Q: What does ωB97M-V//ωB97X-D3(BJ) give for the gas-phase DI channel e⁻ + LuCl₂ → 2e⁻ + LuCl⁺ + Cl (remark: not checked against measurements)?
A: The thermochemical threshold energy at 0 K is 11.57 eV.

Q: What does PBE0-D3(BJ)//ωB97X-D3(BJ) give for the gas-phase dissociative ionization e⁻ + AlCl2(OiPr) → AlCl2⁺ + OiPr + 2 e⁻ (remark: not checked against measurements)?
A: The thermochemical threshold energy at 0 K is 12.57 eV.

Q: What does ωB97M-V//ωB97X-D3(BJ) give for dissociative electron capture by gaseous SeOF₄ to give SeF₄⁻ and atomic oxygen (remark: not checked against measurements; unsure, as CCSD(T) disagrees)?
A: The thermochemical threshold energy at 0 K is -0.53 eV.

Task: estimate the ωB97M-V//ωB97X-D3(BJ) result for the dissociative attachment reaction e⁻ + [GaF₃]2(g) → GaF₃⁻(g) + GaF₃(g) (remark: not checked against measurements).
Answer: thermochemical threshold energy at 0 K -0.10 eV

Q: What does ωB97M-V//ωB97X-D3(BJ) give for the gas-phase dissociative electron attachment e⁻ + Si(OH)2(OEt)2 → Si(OH)(OEt)2 + OH⁻ (remark: not checked against measurements)?
A: The thermochemical threshold energy at 0 K is 4.24 eV.

Task: estimate the ωB97M-V//ωB97X-D3(BJ) result for the gas-phase dissociative ionization e⁻ + MoFCl3 → MoFCl2 + Cl⁺ + 2 e⁻ (remark: not checked against measurements).
Answer: thermochemical threshold energy at 0 K 16.28 eV

Q: What does B2GP-PLYP-D3(BJ)//ωB97X-D3(BJ) give for the gas-phase ion-pair formation e⁻ + HfCp2Br → HfCpBr⁺ + Cp⁻ + e⁻ (remark: not checked against measurements)?
A: The thermochemical threshold energy at 0 K is 9.38 eV.

Q: What does CCSD(T)//ωB97X-D3(BJ) give for the gas-phase dissociative electron attachment e⁻ + TeCl(NH2) → TeCl⁻ + NH2 (remark: not checked against measurements)?
A: The thermochemical threshold energy at 0 K is 0.03 eV.